Computed values

Crystal & Space group & Case & Method & Remark & Apparent carrier conc. n_Hall at 295 K (from magnitude of avg. RH) [×10²² cm⁻³] & Hall mobility per nm of mean free path at 295 K [cm² V⁻¹ s⁻¹] \\
\hline
Ba₅Ga₅Pb & #187 & at the r2SCAN equilibrium geometry & r²SCAN + spin-orbit coupling + Boltzmann transport with a constant mean free path & the same calculation in r2SCAN missed its lab check; may not be converged & 0.777 & 2.12 \\